Calculated properties

| Crystal | Symmetry | Case | Functional | Theoretical energy gap [eV] |
|---|---|---|---|---|
| Ti2FeIr | P4/mmm | (110) surface, 8.4 Å film | PBEsol | 0.00 |
| Rh3Pd | P4/mmm | - | BLYP | 0.00 |
| MgCoAs | Pnma | (110) surface, 6.7 Å film | PBEsol | 0.00 |
| Ga₂Sn₂Bi | I4/mmm | - | r²SCAN | 0.00 |